| crystal | functional | chemical-potential supersaturation [eV] |
|---|---|---|
| GaAs with dopant densities of 10^15.5 cm⁻³ for Be and 10^18.2 cm⁻³ for N after growth at 600 °C with anion share 0.5 | HSE (33% exact exchange) defect and phase energies with PBEsol corrections in mass action | 1.47 |
| GaSe with 10^17.85 zinc dopant atoms per cubic centimetre, synthesized at 850 °C with the anion share set to 0.8 | HSE06 defect and phase energies in mass-action equilibrium | -0.0307 |
| CuAlS₂ doped to 10^18 cm⁻³ with nitrogen and prepared at a growth temperature of 950 °C, a copper share of 0.75 and an anion share of 1 | VASP (PBEsol) | 0.633 |